First-principles data

formula & case & theory & remark & result \\
\hline
hydroxylated wz-ZnO(0001) (5.6 μ-OH nm⁻²) & surface O atom (bonded to Mo of the adsorbate; 0.6 Å above the adsorbate-free surface's top heavy atom) beside intact adsorbed MoF6, θ = 0.92 nm⁻² & PBEsol ΔSCF on r2SCAN+rVV10 geometries & its lab check passed, but had no case like this; the slab has an unscreened polarization field; partly dissociated, with a bond stretched by over 18%; the slab's own field lowers the top's lines by roughly 0.2 eV against the substrate's; a bond of the surface opens; less sure, as electrons probably drifted into a level that the hole pulls down & O 1s core ionization energy (relative to the vacuum level of the surface with no adsorbate, calibrated using one experimental peak) 534.41 eV; O 1s BE shift from the substrate signal 0.88 eV \\
α-cristobalite SiO$_2$ (101) with silanol number α$_{OH}$ = 4.9 nm⁻² (single silanols) & O atom (in C6H18N3O3Zr; bonded to H and O; donating an H bond to O) of the adsorbed product of the step O-Zr(NMe2)3* + O3 → O-Zr(NMe2)2(NMeCH2-OOOH)* (earlier: Zr(NMe2)4 binds at O-H and loses NMe2 as HNMe2), θ = 0.61 nm⁻² & PBEsol ΔSCF on r2SCAN+rVV10 geometries & its lab check passed, but had no case like this; the product may have lower forms; less sure, as electrons probably drifted into a level that the hole pulls down & O 1s core ionization energy (relative to the vacuum level of the surface with no adsorbate, calibrated using one experimental peak) 539.23 eV; O 1s BE shift from the substrate signal 1.29 eV \\
amorphous HfO2 with 6.7 OH per nm² & O atom (bonded to C and Ti, and to Hf of the surface; one of 3 alike) of intact adsorbed Ti(OMe)4, coverage 0.84 per nm² & r2SCAN ΔSCF on r2SCAN+rVV10 geometries & its lab check passed, but had no case like this; one small patch, and a learned potential made the glass; a bond of the surface opens & O 1s core ionization energy (relative to the vacuum level of the surface with no adsorbate, calibrated using one experimental peak) 536.02 eV; O 1s BE shift from the substrate signal 1.67 eV; initial-state part of BE(O 1s) − BE(substrate O 1s) 1.10 eV; final-state relaxation term in BE(O 1s) − BE(substrate O 1s) 0.57 eV \\
Ge(100)-(2×1), with one OH and one H on each dimer, and every OH on the same side of the row & O atom (in O2; bonded to O, and to Ge of the surface; one of 2 alike) of reacted O2 (inserted into a surface Ge-Ge bond), coverage 0.78 per nm² & HSE06 ΔSCF on r2SCAN+rVV10 geometries & other products may be lower; less sure, as electrons probably drifted into a level that the hole pulls down & O 1s core ionization energy (relative to the vacuum level of the surface with no adsorbate, calibrated using one experimental peak) 536.14 eV \\
monoclinic HfO2(010) between Mo(110) electrodes & O atom (bonded to 4 Hf at 2.09 to 2.21 Å; 2.6 Å from the defect's centre; 4.0 Å into the monoclinic HfO2(010) from the electrode's outer plane) at interstitial O (1.5 Å outside the electrode's outer plane) in a stack & PBEsol ΔSCF on r2SCAN geometries & atoms' shifts narrowly missed their lab check; one small model of the interface; the oxide's binding energies are probably too high & O 1s BE (vs. E$_F$, calibrated to one measured line) 531.71 eV \\
hydroxylated α-Al$_2$O$_3$(0001) surface with 15.3 bridging OH groups per nm² & O atom (in C4H10AlO4; bonded to O and C) of the adsorbed product of the step O-AlMe(OiPr)* + O3 → O-AlMe(OCMe2-OOOH)* (earlier: AlMe2(OiPr) monomer binds at O-H and loses Me as CH4), θ = 0.73 nm⁻² & PBEsol ΔSCF on r2SCAN+rVV10 geometries & its lab check passed, but had no case like this; the product may have lower forms; less sure, as electrons probably drifted into a level that the hole pulls down & O 1s core ionization energy (relative to the vacuum level of the surface with no adsorbate, calibrated using one experimental peak) 537.54 eV; O 1s BE shift from the substrate signal 3.20 eV \\
clean Ru(0001) surface & O atom (bonded to C) of intact adsorbed Co(CO)3(NO), θ = 0.99 nm⁻² & PBEsol ΔSCF on r2SCAN+rVV10 geometries & its lab check passed, but had no case like this; partly dissociated, with a bond stretched by over 18%; a charge-transfer final state, so the main line may lie higher & O 1s binding energy (referenced to the Fermi level, calibrated to one measured line) 532.44 eV \\
clean β-Ga$_2$O$_3$(010) surface & O atom (in C4H10AlO; bonded to C and Al, and to Ga of the surface) of reacted AlMe2(OiPr) (split into C4H10AlO (on Ga and O) and CH3 (on Ga)), θ = 0.73 nm⁻² & r2SCAN ΔSCF on r2SCAN+rVV10 geometries & its lab check passed, but had no case like this; the surface is metastable, as it has a lower form; other products may be lower & O 1s core ionization energy (relative to the vacuum level of the surface with no adsorbate, calibrated using one experimental peak) 537.35 eV; O 1s BE shift from the substrate signal 1.01 eV; initial-state part of BE(O 1s) − BE(substrate O 1s) 0.49 eV; final-state relaxation term in BE(O 1s) − BE(substrate O 1s) 0.52 eV \\
bare Cu(111) & O atom (in C10H14CuO4; bonded to C and Cu; one of 2 alike) of the adsorbed product of the step Cu(acac)2 → Cu(acac)* + acac*, coverage 1.14 per nm² & r2SCAN ΔSCF on r2SCAN+rVV10 geometries & its lab check passed, but had no case like this; the product may have lower forms & O 1s binding energy (referenced to the Fermi level, calibrated to one measured line) 530.96 eV \\
hydroxylated anatase TiO$_2$(001) at a terminal OH coverage of 4.7 nm⁻² & O atom (in CH3O3S; bonded to S) of the adsorbed product of the step OH* + MeSO3H → O3SMe* + H2O, θ = 0.78 nm⁻² & HSE06 ΔSCF on r2SCAN+rVV10 geometries & its lab check passed, but had no case like this; the real surface's full reconstruction is left out; the product may have lower forms & O 1s core ionization energy (relative to the vacuum level of the surface with no adsorbate, calibrated using one experimental peak) 537.53 eV; O 1s BE shift from the substrate signal 1.77 eV \\
bare (111) surface of cubic bixbyite In$_2$O$_3$ & surface O atom (bonded to H and 3 In; 0.1 Å above the adsorbate-free surface's top heavy atom) beside reacted HBr (split into Br (on In) and H (on O)), θ = 0.56 nm⁻² & HSE06 ΔSCF on r2SCAN+rVV10 geometries & its lab check passed, but had no case like this; other products may be lower & O 1s core ionization energy (relative to the vacuum level of the surface with no adsorbate, calibrated using one experimental peak) 536.98 eV; O 1s BE shift from the substrate signal 2.08 eV \\
OH-terminated m-ZrO$_2$($\bar{1}$11) (4.5 bridging OH nm⁻²) & surface O atom (bonded to H and Zr, and to Mg of the adsorbate; 0.5 Å above the adsorbate-free surface's top heavy atom) beside intact adsorbed MgCp2, θ = 0.75 nm⁻² & r2SCAN ΔSCF on r2SCAN+rVV10 geometries & its lab check passed, but had no case like this; partly dissociated, with a bond stretched by over 18%; a bond of the surface opens & O 1s core ionization energy (relative to the vacuum level of the surface with no adsorbate, calibrated using one experimental peak) 536.12 eV; O 1s BE shift from the substrate signal 1.46 eV; initial-state part of BE(O 1s) − BE(substrate O 1s) 0.28 eV; final-state relaxation term in BE(O 1s) − BE(substrate O 1s) 1.18 eV \\
clean Pt(111) surface & O atom (bonded to C; O-C 1.14 Å; one of 3 alike) of intact adsorbed Mo(CO)6, θ = 0.94 nm⁻² & r2SCAN ΔSCF on r2SCAN+rVV10 geometries & its lab check passed, but had no case like this; at best metastable, as a reacted form is lower; a charge-transfer final state, so the main line may lie higher & O 1s binding energy (referenced to the Fermi level, calibrated to one measured line) 532.35 eV \\
clean TiN(100) & O atom (bonded to W, and to Ti of the surface) of intact adsorbed WOCl4, θ = 0.86 nm⁻² & RPBE ΔSCF on r2SCAN+rVV10 geometries & its lab check passed, but had no case like this & O 1s binding energy (referenced to the Fermi level, calibrated to one measured line) 530.17 eV \\
hydroxylated hexagonal La2O3(0001), with 10.0 OH per nm² & surface O atom (bonded to 2 La, and to Zr of the adsorbate; 0.2 Å below the adsorbate-free surface's top heavy atom; one of 2 alike) beside the adsorbed product of the step O-H* + O-Zr(NEtMe)3* → (O)2Zr(NEtMe)2* + HNEtMe (earlier: Zr(NEtMe)4 binds at O-H and loses NEtMe as HNEtMe), coverage 0.83 per nm² & PBEsol ΔSCF on r2SCAN+rVV10 geometries & its lab check passed, but had no case like this; one of several forms of this termination; the surface is metastable, as it has a lower form; the product may have lower forms; a little less sure, as it converged slowly & O 1s core ionization energy (relative to the vacuum level of the surface with no adsorbate, calibrated using one experimental peak) 532.62 eV \\
(OH + H)/Si(100)-(2×1) (one pair per dimer, all OH on one side of the row) & O atom (in COS; bonded to C, and to Si of the surface) of reacted COS (inserted into a surface Si-Si bond), θ = 0.85 nm⁻² & PBEsol ΔSCF on r2SCAN+rVV10 geometries & its lab check passed, but had no case like this; the surface is metastable, as it has a lower form; other products may be lower & O 1s core ionization energy (relative to the vacuum level of the surface with no adsorbate, calibrated using one experimental peak) 536.75 eV \\